DFT results

copper molybdate-III(11-1) slab / r2SCAN / surface energy: 0.40 J/m2
monoclinic Ba3Re2O9 (#5) / HSE06 / energy of formation: -2.28 eV/atom
orthorhombic FeSnSe3 (#21) / HSE06+D3 / volume: 25.9 Å³/atom
monoclinic zirconium tetrafluoride (ZrF4) (#14) / r2SCAN / density: 4.62 g/cm³ / energy above competing phases: -1166 meV/atom / cohesive energy: 5.89 eV/atom; vs experimental value: ZrF4 (C2/c): density 4.5 g/cm³, cohesive energy 5.85 eV per atom (heats of formation)
hexagonal FeTi3N2 (#194) / PBEsol / energy of formation: -1.29 eV/atom
AlGeBi (P1) / r²SCAN+rVV10 / density: 6.75 g/cm³ / energy above competing phases: 55 meV/atom / cohesive energy: 3.40 eV/atom / states at Fermi level: 0.21 per eV per atom
monoclinic Mg3Ti3O8 (#15) / r²SCAN+U / volume: 10.9 Å³/atom
tetragonal Fr5InTe4 (#111) / r²SCAN+rVV10 / calculated band gap: 1.54 eV